[GGA-PBEsol] ε-W2C, nitrogen dopant on a carbon site (site 1 of 2), 1 in 9: electronic density of states near the Fermi level (within about 0.4 eV) = 0.583 states/eV per atom
[GGA-PBEsol] N2 Ti1 Zr1 [R-3m, #166] (remark: doubtful: it includes the strain energy of another functional's geometry): formation energy = -2.13 eV atom⁻¹
[r²SCAN] In1 N6 Sc2 Y3 [P3m1, #156], strontium dopant on an yttrium site (site 3 of 3), 1 in 9: a = 3.368 Å, c = 16.33 Å, average distance from the impurity site to the 6 nearest atoms = 2.529 Å, change in cell volume per atom = 1.238 %
[SevenNet-0 (machine-learned potential)] Bi2 In2 Ni3 [C2/m, #12]: lowest zone-centre optic mode frequency (negative when imaginary) = 45.72 cm^-1